First-principles data

reaction HCl + ZrF3(NH2) → NH3 + ZrF3Cl in aqueous solution, 1 M undissociated species in pure water, implicit solvent only | LC-ωPBE-D3(BJ)/SMD//B3LYP-D4 (remark: checked against only a few measurements) | Gibbs energy of reaction at 25 °C: -84.7 kJ/mol
the aqueous reaction HF + Sn(OH)3(OSiF3) → SiF4 + Sn(OH)4, undissociated molecules at 1 mol/L in pure water, no explicit solvent | ωB97M-V/SMD//B3LYP-D4 (remark: checked against only a few measurements; the continuum hydrates HF too weakly) | Gibbs energy of reaction at 25 °C: -10.5 kJ/mol | electronic energy of reaction: 2.0 kJ/mol
the aqueous reaction HF + C6H8O3Si (SMILES O[Si](O)(O)c1ccccc1) → SiF(OH)3 + C6H6 (SMILES c1ccccc1), undissociated molecules at 1 mol/L in pure water, no explicit solvent | ωB97M-V/C-PCM//B3LYP-D4 (remark: checked against only a few measurements) | Gibbs energy of reaction at 25 °C: -145.5 kJ/mol
reaction CH3C(O)OOH + Si(OH)(CH3)(OSiH3)2 → CH3COOH + Si(OH)(OCH3)(OSiH3)2 in aqueous solution, 1 M undissociated species in pure water, implicit solvent only | DLPNO-CCSD(T)/CBS//B3LYP-D4 plus ωB97M-V/SMD solvation (remark: checked against only a few measurements) | Gibbs energy of reaction at 25 °C: -332.9 kJ/mol
reaction Si(CH3)3(NHSiF3) + H3PO4 → Si(CH3)3(NH2) + SiF3(OP(O)(OH)2) in water, 1 M undissociated species in pure water, implicit solvent only | PBE0-D3(BJ)/SMD//B3LYP-D4 (remark: checked against only a few measurements) | Gibbs energy of reaction at 25 °C: 7.9 kJ/mol
reaction CH3C(O)OOH + SiH2(NH2)2 → CH3COOH + SiH(OH)(NH2)2 in aqueous solution, 1 M undissociated species in pure water, implicit solvent only | r2SCAN-D4/SMD//B3LYP-D4 (remark: checked against only a few measurements) | Gibbs energy of reaction at 25 °C: -438.0 kJ/mol
aqueous reaction SiF3(CH=CH2) + H2O → CH2(=CH2) + SiF3(OH), 1 M undissociated species in pure water, implicit solvent only | PBE0-D3(BJ)/SMD//B3LYP-D4 (remark: checked against only a few measurements) | Gibbs energy of reaction at 25 °C: -85.8 kJ/mol
the aqueous reaction HCl + Al(OH)2(NHAlCl2(H2O))(H2O) → Al(OH)2(NH2)(H2O) + AlCl3(H2O), undissociated molecules at 1 mol/L in pure water, no explicit solvent | LC-ωPBE-D3(BJ)/SMD//B3LYP-D4 (remark: checked against only a few measurements) | Gibbs energy of reaction at 25 °C: -50.8 kJ/mol
aqueous reaction H2O2 + H4O4Si2 (SMILES O[Si]1(O)O[SiH2]O1) → Si(OH)2(OOH)(OSiH2OH), 1 M undissociated species in pure water, implicit solvent only | DLPNO-CCSD(T)/CBS//B3LYP-D4 plus ωB97M-V/SMD solvation (remark: checked against only a few measurements) | Gibbs energy of reaction at 25 °C: -57.5 kJ/mol
the aqueous reaction HF + SiF3(Ge(GeH3)3) → SiF4 + GeH(GeH3)3, undissociated molecules at 1 mol/L in pure water, no explicit solvent | r2SCAN-D4/SMD//B3LYP-D4 (remark: checked against only a few measurements; the continuum hydrates HF too weakly) | Gibbs energy of reaction at 25 °C: -105.2 kJ/mol
the aqueous reaction SiH2F(SiH3) + H2O → SiHF(OH)(SiH3) + H2, undissociated molecules at 1 mol/L in pure water, no explicit solvent | ωB97M-V/SMD//B3LYP-D4 (remark: checked against only a few measurements) | Gibbs energy of reaction at 25 °C: -80.9 kJ/mol | electronic energy of reaction: -69.5 kJ/mol
the aqueous reaction H2O2 + Zr(OH)3(OZrF2(OH)) → ZrF2(OH)(OOH) + Zr(OH)4, undissociated molecules at 1 mol/L in pure water, no explicit solvent | ωB97M-V/C-PCM//B3LYP-D4 (remark: checked against only a few measurements) | Gibbs energy of reaction at 25 °C: -8.3 kJ/mol